Calculated properties

| compound | symmetry | system | theory | remark | formation energy for EF in the middle of the band gap [eV] |
|---|---|---|---|---|---|
| BiGa2S4 | P4/nnc | O_S, at the allowed chemical potentials that minimize its formation energy | r²SCAN with HSE06 band edges | further charges may be stable | 0.69 |